Relaxed structures from a DFT study of these cases:
- As on Si's site with added H near the interface of HfO2/SiO2 on Si0.75Ge0.25(001) strained to Si
- As on Si's site near the interface of HfO2/SiO2 on Si0.75Ge0.25(001) strained to Si

They can include metastable forms and reference structures, such as a clean host or a free molecule. Learned potentials proposed many of the starting structures, and made any amorphous part.

A periodic cell (AsGe22H5Hf33O130Si99, charge +1, net moment 1 μB), relaxed in r2SCAN:
290
Lattice="10.8885 0 0 0 10.8885 0 1.0626 -0.3853 38.1647" pbc="T T T"
O 2.835 2.783 0.096
O 8.308 8.15 0.143
Si 4.041 3.88 0.201
Si 9.473 9.285 0.179
Si 1.586 1.765 0.311
Si 1.995 7.069 0.272
Si 4.069 9.407 0.261
Si 7.203 6.99 0.383
Si 7.498 1.816 0.465
Si 9.14 3.586 0.466
Ge 2.824 0.072 1.535
Si 0.243 8.155 1.486
Si 8.512 0.067 1.623
Si 5.673 2.796 1.591
Si 3.065 5.521 1.629
Ge 5.586 8.196 1.622
Ge 8.301 5.399 1.728
Ge 0.057 2.769 1.761
Si 4.291 1.399 2.915
Si 9.806 6.806 2.938
Ge 7.018 9.63 2.95
Ge 1.552 4.227 2.977
Si 1.512 9.538 2.955
Si 6.904 4.108 3.12
Si 4.328 6.823 3.095
Si 9.757 1.306 3.164
Ge 8.401 8.175 4.344
Si 5.612 0.067 4.358
Si 8.329 2.726 4.412
Ge 2.924 2.752 4.355
Si 0.19 5.519 4.425
Si 2.905 8.218 4.358
Si 0.251 -0.033 4.463
Si 5.642 5.492 4.506
Si 6.976 1.377 5.748
Si 1.558 6.867 5.735
Si 4.281 9.579 5.736
Si 1.575 1.382 5.794
Si 4.254 4.12 5.773
Si 9.713 4.105 5.751
Si 7.034 6.849 5.812
Si 9.738 9.532 5.77
Ge 5.607 2.727 7.143
Si 11.058 2.739 7.14
Si 5.657 8.245 7.14
Ge 8.354 0.013 7.152
Si 2.963 0.055 7.155
Ge 2.894 5.496 7.154
Si 8.404 5.481 7.159
Ge 11.065 8.157 7.174
Si 9.726 1.378 8.548
Si 1.493 4.116 8.502
Ge 6.995 4.132 8.527
Si 4.308 6.879 8.488
Ge 1.569 9.584 8.53
Si 4.283 1.382 8.577
Si 9.71 6.804 8.589
Si 7.004 9.555 8.579
Si 2.885 2.799 9.833
Si 11.048 0.001 9.934
Si 5.631 5.543 9.867
Si 11.081 5.451 9.946
Si 5.67 0.046 9.96
Ge 8.333 2.714 9.984
Ge 2.954 8.188 9.957
Si 8.363 8.184 9.952
Si 1.576 1.394 11.149
Si 4.205 4.232 11.156
Si 9.718 4.101 11.296
Si 1.56 6.8 11.318
Si 6.983 6.822 11.285
Si 4.382 9.542 11.3
Si 7.077 1.254 11.432
Si 9.746 9.491 11.36
H 5.076 3.336 11.954
Ge 2.995 0.103 12.543
Ge 11.069 2.639 12.576
Ge 8.329 5.449 12.702
Si 2.976 5.526 12.665
Si 11.118 8.142 12.704
Si 8.406 -0.1 12.828
Ge 5.689 8.167 12.774
As 6.378 2.014 13.582
Ge 1.606 4.059 13.872
Si 1.668 9.568 13.895
Si 9.783 1.304 14.095
Si 9.76 6.797 14.111
Si 4.29 1.201 14.234
Si 4.226 6.861 14.174
Si 7.099 4.127 14.298
Ge 7.036 9.487 14.379
Si 0.568 0.161 15.318
Si 2.66 2.509 15.27
Si 11.018 5.21 15.283
Si 8.841 2.993 15.428
Si 3.226 8.667 15.399
Si 5.819 5.743 15.49
Si 5.022 10.26 15.522
O 1.589 1.368 15.742
Si 8.258 7.8 15.652
O 10.012 4.052 15.917
O 7.053 6.73 15.902
H 0.921 5.881 16.336
O 3.05 3.331 16.603
O 8.278 2.182 16.727
O 11.204 10.228 16.716
O 2.411 8.541 16.843
O 5.084 5.413 16.899
H 5.292 10.647 16.936
O 8.894 8.056 17.14
Si 1.263 9.332 17.71
O 6.511 3.568 17.993
Si 7.884 2.724 18.205
Si 2.603 3.369 18.163
O 10.054 5.904 18.156
O 1.089 3.978 18.286
Si 5.332 4.637 18.295
Si 9.771 7.482 18.395
O 11.184 8.264 18.434
O 2.688 1.873 18.735
O 9.238 3.479 18.722
O 3.859 4.178 18.825
Si 10.52 4.5 18.849
O 1.995 10.24 18.826
O 7.414 1.528 19.156
O 5.973 5.558 19.456
Si 2.078 0.73 19.688
O 8.971 7.704 19.809
O 0.572 1.24 20.038
O 6.659 10.069 20.142
Si 7.525 0.541 20.423
O 10.742 4.781 20.411
O 9.124 0.257 20.573
O 2.937 0.55 21.035
Si 6.393 5.182 20.981
Si 10.388 1.02 21.205
O 7.833 4.52 21.247
Si 9.186 7.98 21.402
Hf 5.994 8.799 21.482
O 5.285 4.149 21.596
O 6.386 6.657 21.673
O 10.366 8.942 21.727
O 7.083 1.194 21.822
O 3.249 5.743 21.819
O 10.036 2.41 22.041
Hf 9.715 4.455 22.005
O 4.144 8.217 22.033
O 7.853 8.572 22.228
O 2.855 3.124 22.318
Si 3.886 4.351 22.35
O 9.317 6.575 22.259
O 1.546 7.684 22.302
O 11.03 0.265 22.49
Si 3.009 7.171 22.525
O 5.376 10.274 22.74
Hf 3.152 1.019 22.951
O 11.29 4.803 23.31
Hf 0.687 9.218 23.276
O 2.576 9.941 23.446
Hf 7.575 6.632 23.505
Hf 6.576 0.835 23.707
O 4.903 1.95 23.748
O 1.587 1.799 23.885
O 3.834 4.587 24.007
O 6.465 4.999 23.977
Hf 10.431 1.525 24.111
O 8.856 4.853 24.112
O 8.407 1.975 24.163
O 3.34 7.195 24.201
O 5.87 7.608 24.2
Hf 1.842 3.813 24.333
Hf 4.428 9.182 24.289
O 11.458 7.815 24.813
Hf 10.425 6.021 24.895
O 10.628 10.589 24.888
O 8.727 7.445 24.953
Hf 5.031 5.911 25.14
O 6.213 10.132 25.054
O 3.709 0.324 25.211
Hf 7.498 3.595 25.17
O 10.995 3.057 25.413
O 1.374 5.465 25.628
O 6.579 1.657 25.709
Hf 4.537 2.189 25.881
O 2.711 2.996 26.057
O 5.581 3.999 26.087
Hf 2.148 7.304 26.165
O 3.707 8.759 26.188
O 6.693 6.258 26.478
O 3.752 6.011 26.665
O 8.595 9.756 26.682
O 9.783 5.98 26.768
Hf 6.811 -0.262 26.919
Hf 8.289 7.574 26.945
Hf 10.513 10.408 26.942
O 1.446 0.762 27.005
O 1.27 9.105 27.023
O 7.989 3.743 27.063
Hf 3.01 10.462 27.057
O 9.916 1.44 27.188
Hf 0.928 2.701 27.31
O 4.682 0.875 27.509
O 6.488 8.796 27.714
Hf 6.5 4.901 28.045
O 1.932 6.887 28.226
O 9.964 7.929 28.18
O 7.258 1.115 28.352
O 10.381 3.897 28.36
Hf 8.867 2.48 28.53
O 2.231 3.774 28.475
O 4.894 3.65 28.606
Hf 3.368 5.456 28.645
O 8.013 6.156 28.705
Hf 9.946 5.839 28.904
O 5.213 6.37 29.004
O 2.76 9.703 29.017
O 10.609 10.319 29.028
Hf 0.824 8.498 29.128
Hf 5.587 1.865 29.354
O 0.913 1.851 29.504
Hf 5.756 8.309 29.541
O 7.286 3.453 29.557
O 5.396 10.462 29.81
O 3.72 1.489 30.055
O 11.058 6.924 30.273
O 9.264 1.866 30.43
Hf 2.346 2.951 30.351
O 2.893 5.099 30.535
O 7.374 8.189 30.521
Hf 10.887 0.475 30.735
Hf 3.594 10.343 30.668
O 9.523 4.651 30.89
O 4.39 8.45 31.043
O 0.913 9.348 31.039
O 5.842 2.485 31.391
Hf 7.916 3.226 31.541
O 1.936 0.843 31.757
O 1.043 3.674 31.805
Si 10.564 4.49 32.104
Si 7.698 8.393 32.089
O 3.489 3.365 32.225
O 7.062 4.913 32.223
Hf 11.15 7.852 32.28
O 9.87 0.077 32.432
O 2.378 7.198 32.414
O 9.158 7.832 32.366
O 7.446 9.94 32.464
Hf 2.499 5.17 32.601
Si 4.82 2.586 32.66
O 7.795 1.696 32.793
O 11.219 5.798 32.777
O 6.485 7.578 32.905
O 3.205 9.824 32.855
Si 8.395 0.232 33.069
Si 2.739 0.461 33.141
O 4.251 1.108 33.053
O 4.709 5.928 33.091
Hf 4.043 7.937 33.101
O 9.743 3.572 33.207
Si 6.359 5.925 33.23
O 5.429 3.312 33.993
O 11.195 8.706 34.08
O 1.914 0.768 34.462
O 2.419 5.173 34.573
O 7.171 5.826 34.649
O 8.249 0.047 34.697
Si 9.963 3.422 34.86
O 3.405 7.593 34.971
O 11.491 2.876 35.209
O 8.779 2.494 35.421
O 9.625 4.899 35.415
O 9.249 7.458 35.398
O 3.474 2.535 35.489
Si 5.1 2.79 35.512
Si 10.751 8.124 35.503
Si 1.94 1.957 35.568
Si 8.477 6.048 35.594
Si 2.426 6.431 35.581
Si 7.79 1.227 35.694
O 6.178 1.56 35.667
O 11.812 6.967 35.894
O 5.431 3.79 36.768
O 10.801 9.208 36.755
O 1.84 1.274 37.042
O 2.841 5.857 37.058
O 7.864 5.977 37.105
O 8.106 0.76 37.207
H 5.783 9.597 37.222
H 10.718 3.652 37.327
O 4.018 7.921 37.969

A periodic cell (AsGe22H5Hf33O130Si99, charge +2), relaxed in r2SCAN:
290
Lattice="10.8885 0 0 0 10.8885 0 1.0626 -0.3853 38.1647" pbc="T T T"
O 2.851 2.785 0.116
Si 4.06 3.88 0.205
O 8.315 8.159 0.162
Si 9.487 9.287 0.182
Si 1.6 1.766 0.314
Si 2.01 7.071 0.269
Si 4.08 9.408 0.256
Si 7.213 6.994 0.386
Si 7.519 1.822 0.46
Si 9.159 3.594 0.464
Ge 2.837 0.073 1.522
Si 0.258 8.154 1.478
Si 8.532 0.076 1.615
Si 5.695 2.794 1.589
Si 3.088 5.528 1.621
Ge 5.593 8.196 1.61
Ge 8.315 5.404 1.719
Ge 0.073 2.771 1.752
Si 4.311 1.389 2.908
Si 9.822 6.808 2.937
Si 1.532 9.536 2.949
Ge 7.026 9.64 2.934
Ge 1.567 4.234 2.967
Si 6.928 4.109 3.118
Si 4.345 6.827 3.095
Si 9.777 1.312 3.161
Ge 2.949 2.758 4.315
Ge 8.414 8.19 4.306
Si 0.272 -0.029 4.447
Si 5.617 0.052 4.35
Si 8.357 2.732 4.408
Si 0.216 5.528 4.411
Si 2.92 8.216 4.354
Si 5.665 5.494 4.495
Si 6.985 1.379 5.721
Si 1.576 6.869 5.739
Si 9.753 9.531 5.747
Si 1.62 1.383 5.761
Si 4.264 4.123 5.754
Si 9.75 4.116 5.752
Si 7.055 6.872 5.785
Si 4.293 9.56 5.755
Ge 8.352 0.008 7.103
Si 2.967 0.051 7.149
Ge 5.605 2.713 7.104
Si 0.254 2.758 7.111
Ge 2.921 5.496 7.14
Si 8.438 5.526 7.121
Si 5.666 8.207 7.154
Ge 11.076 8.164 7.151
Si 9.802 1.341 8.447
Ge 6.952 4.197 8.447
Si 1.56 4.128 8.534
Si 4.316 6.831 8.536
Ge 1.565 9.581 8.534
Si 4.285 1.393 8.565
Si 9.735 6.824 8.591
Si 7.03 9.54 8.552
Ge 8.622 2.994 9.653
Si 5.641 -0.001 9.894
Si 11.034 0.005 9.927
Si 2.933 2.784 9.894
Si 11.139 5.496 9.934
Ge 2.962 8.187 9.944
Si 8.363 8.187 9.946
Si 5.646 5.493 9.952
H 7.83 2.119 10.921
Si 1.547 1.398 11.145
Si 4.261 4.154 11.32
Si 9.776 4.185 11.32
Si 1.586 6.829 11.339
Si 6.987 6.846 11.305
Si 4.363 9.545 11.309
Si 9.686 9.537 11.365
Si 6.841 1.106 11.574
Ge 2.935 0.086 12.516
Ge 11.043 2.639 12.563
Si 2.964 5.533 12.742
Ge 8.325 5.484 12.704
Si 11.091 8.174 12.7
As 5.592 2.719 12.842
Ge 5.67 8.178 12.779
Si 8.336 -0.116 12.913
Ge 1.534 4.07 13.905
Si 1.63 9.588 13.907
Si 9.754 1.308 14.096
Si 9.739 6.845 14.111
Si 4.192 1.261 14.166
Si 7.008 4.123 14.219
Si 4.222 6.912 14.221
Ge 7.002 9.458 14.434
Si 0.522 0.155 15.341
Si 2.587 2.523 15.291
Si 10.904 5.207 15.278
Si 8.706 2.928 15.381
Si 3.226 8.756 15.404
Si 5.789 5.745 15.505
Si 5.043 10.385 15.485
Si 8.245 7.784 15.687
O 1.531 1.372 15.758
O 9.794 4.089 15.798
O 7.083 6.66 15.891
H 0.8 5.807 16.373
O 3.028 3.324 16.61
O 8.158 2.153 16.691
O 11.161 10.213 16.723
O 2.433 8.62 16.846
H 5.283 -0.035 16.877
O 5.059 5.41 16.903
O 8.881 8.048 17.157
Si 1.244 9.343 17.731
O 6.456 3.553 17.988
Si 7.826 2.704 18.2
Si 2.566 3.369 18.178
O 1.041 3.961 18.25
O 10.014 5.882 18.155
Si 5.297 4.638 18.316
Si 9.764 7.463 18.416
O 11.193 8.222 18.402
O 9.204 3.451 18.648
O 2.663 1.874 18.742
O 3.812 4.199 18.824
O 1.947 10.258 18.844
Si 10.477 4.473 18.851
O 7.377 1.506 19.148
O 5.957 5.557 19.458
Si 2.053 0.744 19.721
O 8.97 7.707 19.815
O 11.44 1.265 20.061
O 6.644 10.055 20.147
Si 7.505 0.529 20.433
O 10.706 4.734 20.404
O 9.11 0.266 20.558
O 2.925 0.551 21.048
Si 6.388 5.183 20.99
Si 10.362 1.024 21.224
O 7.828 4.509 21.224
Si 9.181 7.984 21.415
Hf 5.981 8.8 21.51
O 5.275 4.152 21.594
O 6.392 6.661 21.67
O 10.371 8.941 21.714
O 7.071 1.188 21.826
O 3.237 5.74 21.821
Hf 9.696 4.45 22.032
O 4.128 8.211 22.003
O 10.009 2.411 22.057
O 7.854 8.58 22.239
O 2.854 3.119 22.325
O 9.306 6.573 22.256
O 1.534 7.68 22.308
Si 3.879 4.353 22.358
O 10.996 0.262 22.503
Si 3.001 7.172 22.524
O 5.354 10.283 22.753
Hf 3.151 1.019 22.974
O 11.285 4.803 23.31
Hf 0.679 9.216 23.285
Hf 7.572 6.644 23.52
O 2.565 9.938 23.45
Hf 6.568 0.837 23.724
O 4.899 1.957 23.762
O 1.575 1.796 23.886
O 3.827 4.593 24.012
O 6.461 5.008 23.973
Hf 10.421 1.52 24.136
O 8.851 4.853 24.112
O 8.396 1.974 24.17
O 3.339 7.204 24.199
O 5.864 7.621 24.188
Hf 1.836 3.812 24.34
Hf 4.415 9.191 24.308
O 11.454 7.812 24.819
Hf 10.423 6.019 24.907
O 10.627 10.582 24.9
O 8.73 7.448 24.96
Hf 5.026 5.916 25.141
O 6.206 10.135 25.064
O 3.701 0.325 25.212
Hf 7.487 3.597 25.176
O 10.991 3.062 25.419
O 1.374 5.465 25.631
O 6.574 1.659 25.721
Hf 4.534 2.192 25.899
O 2.705 2.995 26.059
O 5.575 4.004 26.081
Hf 2.144 7.304 26.174
O 3.704 8.76 26.2
O 6.693 6.258 26.472
O 3.751 6.014 26.666
O 8.588 9.757 26.69
O 9.783 5.978 26.777
Hf 6.803 -0.265 26.934
O 1.441 0.763 27.011
Hf 8.287 7.577 26.955
O 1.266 9.104 27.03
Hf 10.506 10.405 26.955
O 7.985 3.744 27.065
Hf 3.002 10.462 27.071
O 9.911 1.441 27.188
Hf 0.925 2.702 27.321
O 4.678 0.867 27.514
O 6.489 8.787 27.72
Hf 6.498 4.903 28.048
O 1.929 6.885 28.232
O 9.961 7.93 28.186
O 7.256 1.114 28.359
O 10.378 3.897 28.366
Hf 8.864 2.479 28.536
O 2.233 3.772 28.48
O 4.896 3.641 28.596
Hf 3.365 5.456 28.649
O 8.009 6.159 28.707
Hf 9.942 5.838 28.914
O 5.212 6.365 29.006
O 2.754 9.704 29.025
O 10.607 10.32 29.037
Hf 0.822 8.497 29.137
Hf 5.588 1.865 29.361
O 0.914 1.851 29.509
O 7.286 3.456 29.561
Hf 5.76 8.303 29.551
O 5.397 10.454 29.81
O 3.723 1.487 30.062
O 11.056 6.923 30.28
O 9.264 1.867 30.435
Hf 2.348 2.949 30.359
O 2.899 5.096 30.54
O 7.377 8.186 30.531
Hf 10.888 0.475 30.744
Hf 3.597 10.34 30.673
O 9.524 4.652 30.897
O 4.391 8.446 31.048
O 0.913 9.348 31.046
O 5.844 2.486 31.396
Hf 7.918 3.227 31.547
O 1.939 0.844 31.764
O 1.046 3.676 31.809
Si 10.567 4.491 32.11
Si 7.7 8.394 32.098
O 3.491 3.364 32.233
O 7.066 4.913 32.232
Hf 11.151 7.851 32.287
O 9.871 0.079 32.439
O 2.381 7.197 32.42
O 9.16 7.835 32.38
O 7.446 9.942 32.469
Hf 2.502 5.17 32.606
Si 4.823 2.585 32.666
O 7.798 1.699 32.803
O 11.222 5.798 32.784
O 6.487 7.579 32.915
O 3.209 9.824 32.86
Si 8.397 0.233 33.074
Si 2.744 0.461 33.146
O 4.255 1.108 33.062
O 4.713 5.926 33.1
Hf 4.046 7.937 33.107
O 9.749 3.571 33.214
Si 6.362 5.925 33.239
O 5.435 3.31 34
O 11.206 8.703 34.09
O 1.922 0.769 34.47
O 2.419 5.17 34.58
O 8.254 0.047 34.704
O 7.177 5.828 34.658
Si 9.97 3.422 34.865
O 3.409 7.59 34.98
O 11.496 2.876 35.224
O 8.787 2.495 35.433
O 9.632 4.899 35.424
O 9.258 7.459 35.413
O 3.482 2.538 35.505
Si 5.108 2.789 35.517
Si 10.761 8.122 35.51
Si 1.948 1.958 35.573
Si 8.485 6.048 35.597
Si 2.431 6.428 35.584
Si 7.797 1.228 35.697
O 6.186 1.56 35.68
O 11.82 6.967 35.914
O 5.444 3.79 36.776
O 10.812 9.21 36.763
O 1.852 1.274 37.051
O 2.852 5.851 37.064
O 7.874 5.977 37.113
O 8.116 0.76 37.213
H 5.803 9.601 37.224
H 10.748 3.671 37.333
O 4.023 7.929 37.966

A periodic cell (AsGe22H5Hf33O130Si99, charge +2), relaxed in r2SCAN:
290
Lattice="10.8885 0 0 0 10.8885 0 1.0626 -0.3853 38.1647" pbc="T T T"
O 2.846 2.78 0.11
Si 4.056 3.875 0.208
O 8.313 8.154 0.157
Si 9.483 9.283 0.186
Si 1.596 1.761 0.313
Si 2.005 7.065 0.274
Si 4.077 9.402 0.257
Si 7.211 6.99 0.387
Si 7.511 1.815 0.466
Si 9.152 3.585 0.467
Ge 2.833 0.068 1.521
Si 0.252 8.147 1.482
Si 8.526 0.067 1.62
Si 5.687 2.786 1.594
Si 3.081 5.52 1.625
Ge 5.591 8.191 1.611
Ge 8.311 5.399 1.719
Ge 0.068 2.764 1.752
Si 4.3 1.384 2.915
Si 9.817 6.8 2.941
Si 1.528 9.532 2.947
Ge 7.023 9.628 2.942
Ge 1.562 4.224 2.972
Si 6.924 4.104 3.117
Si 4.342 6.82 3.093
Si 9.771 1.306 3.162
Ge 2.933 2.746 4.329
Si 2.917 8.213 4.348
Ge 8.406 8.173 4.318
Si 0.267 -0.036 4.447
Si 5.616 0.049 4.351
Si 8.352 2.728 4.408
Si 0.209 5.517 4.414
Si 5.659 5.486 4.493
Si 6.979 1.379 5.723
Si 1.574 6.864 5.73
Si 9.747 9.529 5.745
Si 4.29 9.557 5.749
Si 1.593 1.377 5.781
Si 4.264 4.112 5.75
Si 9.744 4.107 5.758
Si 7.051 6.845 5.799
Si 2.967 0.048 7.143
Ge 8.363 0.021 7.098
Si 0.213 2.74 7.139
Ge 5.607 2.719 7.113
Ge 2.921 5.491 7.126
Si 8.42 5.486 7.143
Si 5.664 8.202 7.145
Ge 11.075 8.158 7.141
Si 9.737 1.372 8.504
Si 1.561 4.117 8.511
Ge 6.998 4.126 8.495
Si 4.318 6.825 8.523
Ge 1.568 9.575 8.519
Si 7.016 9.564 8.523
Si 4.294 1.377 8.562
Si 9.731 6.811 8.569
Si 5.67 0.02 9.912
Si 11.036 0.009 9.892
Ge 8.344 2.713 9.917
Si 2.938 2.782 9.879
Si 5.653 5.47 9.918
Si 11.124 5.467 9.905
Ge 2.964 8.179 9.928
Si 8.38 8.226 9.894
Si 1.544 1.396 11.126
Si 9.762 4.074 11.222
Si 6.967 6.899 11.228
Si 4.257 4.166 11.308
Si 1.575 6.81 11.307
Si 4.373 9.544 11.278
Si 9.7 9.555 11.341
Si 7.044 1.288 11.357
Ge 2.94 0.079 12.48
Ge 8.607 5.731 12.456
Ge 11.061 2.646 12.562
Si 2.954 5.538 12.727
Si 11.13 8.207 12.66
Si 8.332 -0.055 12.826
As 5.597 2.67 12.758
Ge 5.674 8.187 12.764
H 7.445 4.877 13.412
Ge 1.545 4.069 13.902
Si 1.649 9.607 13.893
Si 4.203 1.252 14.118
Si 9.768 1.298 14.067
Si 9.816 6.91 14.13
Si 4.208 6.925 14.194
Si 6.77 3.901 14.441
Ge 7.016 9.493 14.377
Si 0.534 0.167 15.326
Si 2.615 2.524 15.273
Si 10.899 5.191 15.261
Si 8.712 2.87 15.394
Si 3.231 8.77 15.395
Si 5.722 5.766 15.536
Si 5.056 10.39 15.454
Si 8.226 7.79 15.643
O 1.558 1.373 15.741
O 9.726 4.113 15.738
O 7.103 6.604 15.755
H 0.765 5.768 16.386
O 3.06 3.316 16.601
O 8.211 2.104 16.728
O 11.163 10.231 16.709
H 5.302 -0.018 16.841
O 2.434 8.638 16.836
O 5.046 5.526 16.976
O 8.834 8.006 17.135
Si 1.236 9.352 17.718
O 6.485 3.597 17.892
Si 7.833 2.723 18.202
Si 2.584 3.355 18.168
O 1.06 3.959 18.242
O 10.023 5.878 18.154
Si 5.314 4.647 18.323
Si 9.746 7.457 18.396
O 11.169 8.227 18.358
O 9.215 3.462 18.649
O 2.663 1.858 18.726
O 3.84 4.167 18.822
Si 10.497 4.475 18.854
O 1.926 10.251 18.853
O 7.326 1.578 19.186
O 5.99 5.522 19.48
Si 2.051 0.741 19.723
O 8.964 7.711 19.799
O 11.446 1.279 20.068
O 6.64 10.085 20.151
Si 7.494 0.562 20.441
O 10.726 4.736 20.404
O 9.104 0.307 20.53
O 2.927 0.555 21.048
Si 6.403 5.176 21.02
Si 10.358 1.04 21.224
O 7.841 4.504 21.251
Si 9.188 7.991 21.4
Hf 5.986 8.815 21.512
O 5.285 4.148 21.616
O 6.402 6.665 21.674
O 10.384 8.944 21.687
O 7.079 1.2 21.848
O 3.251 5.744 21.821
Hf 9.716 4.462 22.04
O 4.136 8.217 21.99
O 10.017 2.424 22.063
O 9.313 6.583 22.246
O 7.864 8.591 22.228
O 2.86 3.124 22.332
O 1.543 7.684 22.302
Si 3.885 4.357 22.369
O 10.973 0.262 22.503
Si 3.011 7.179 22.52
O 5.358 10.291 22.758
Hf 3.157 1.024 22.978
O 11.299 4.817 23.316
Hf 0.681 9.218 23.276
O 2.565 9.943 23.446
Hf 7.584 6.657 23.522
Hf 6.572 0.843 23.74
O 4.903 1.964 23.771
O 1.575 1.795 23.882
O 3.829 4.602 24.019
O 6.472 5.021 23.973
Hf 10.423 1.521 24.143
O 8.862 4.864 24.113
O 8.401 1.98 24.179
O 3.349 7.214 24.194
O 5.873 7.633 24.186
Hf 1.84 3.813 24.346
Hf 4.418 9.199 24.313
O 11.464 7.816 24.813
Hf 10.431 6.025 24.916
O 10.632 10.582 24.901
O 8.74 7.457 24.963
Hf 5.035 5.926 25.142
O 6.208 10.14 25.073
O 3.704 0.328 25.211
Hf 7.494 3.607 25.178
O 10.996 3.067 25.421
O 1.381 5.47 25.639
O 6.579 1.666 25.73
Hf 4.54 2.198 25.907
O 2.71 2.995 26.062
O 5.581 4.011 26.077
Hf 2.15 7.309 26.176
O 3.709 8.765 26.203
O 6.7 6.263 26.472
O 3.758 6.021 26.666
O 8.59 9.763 26.694
O 9.788 5.984 26.782
Hf 6.803 -0.263 26.945
O 1.444 0.766 27.01
Hf 8.292 7.583 26.961
O 1.269 9.106 27.031
Hf 10.509 10.409 26.958
O 7.991 3.75 27.066
Hf 3.004 10.465 27.075
O 9.914 1.445 27.187
Hf 0.928 2.705 27.326
O 4.684 0.865 27.516
O 6.494 8.787 27.724
Hf 6.503 4.906 28.049
O 1.937 6.891 28.233
O 9.963 7.935 28.191
O 7.262 1.117 28.364
O 10.382 3.901 28.368
Hf 8.868 2.483 28.539
O 2.238 3.774 28.481
O 4.901 3.638 28.586
Hf 3.367 5.459 28.65
O 8.012 6.164 28.709
Hf 9.944 5.841 28.92
O 5.216 6.364 29.008
O 2.756 9.71 29.027
O 10.611 10.324 29.037
Hf 0.825 8.501 29.14
Hf 5.593 1.869 29.365
O 0.917 1.854 29.506
O 7.29 3.461 29.562
Hf 5.763 8.302 29.555
O 5.402 10.455 29.81
O 3.727 1.49 30.061
O 11.062 6.925 30.281
O 9.269 1.872 30.436
Hf 2.35 2.951 30.361
O 2.905 5.096 30.539
O 7.379 8.185 30.533
Hf 10.892 0.478 30.746
Hf 3.603 10.343 30.675
O 9.526 4.658 30.897
O 4.393 8.448 31.049
O 0.911 9.351 31.048
O 5.845 2.492 31.397
Hf 7.92 3.231 31.551
O 1.941 0.847 31.762
O 1.047 3.679 31.808
Si 10.568 4.494 32.111
Si 7.702 8.394 32.101
O 3.492 3.365 32.234
O 7.066 4.917 32.231
Hf 11.153 7.854 32.293
O 9.873 0.082 32.439
O 2.383 7.2 32.421
O 9.162 7.835 32.381
O 7.448 9.943 32.468
Hf 2.504 5.173 32.609
Si 4.825 2.588 32.668
O 7.797 1.7 32.8
O 11.223 5.801 32.786
O 6.487 7.581 32.917
O 3.209 9.826 32.858
Si 8.398 0.235 33.074
Si 2.745 0.464 33.145
O 4.258 1.109 33.057
O 4.713 5.929 33.1
Hf 4.047 7.939 33.112
O 9.748 3.573 33.212
Si 6.362 5.927 33.24
O 5.435 3.312 34.001
O 11.205 8.706 34.092
O 1.921 0.77 34.467
O 2.421 5.171 34.58
O 8.254 0.048 34.703
O 7.176 5.827 34.658
Si 9.969 3.423 34.865
O 3.409 7.59 34.981
O 11.496 2.876 35.219
O 8.784 2.496 35.429
O 9.632 4.9 35.422
O 9.257 7.459 35.411
O 3.481 2.537 35.5
Si 5.107 2.789 35.519
Si 10.759 8.123 35.513
Si 1.947 1.958 35.573
Si 8.484 6.048 35.599
Si 2.43 6.427 35.587
Si 7.796 1.228 35.699
O 6.184 1.559 35.677
O 11.818 6.965 35.909
O 5.443 3.787 36.779
O 10.811 9.208 36.766
O 1.849 1.272 37.048
O 2.848 5.849 37.065
O 7.873 5.974 37.113
O 8.114 0.758 37.213
H 5.798 9.591 37.223
H 10.735 3.657 37.333
O 4.019 7.921 37.97
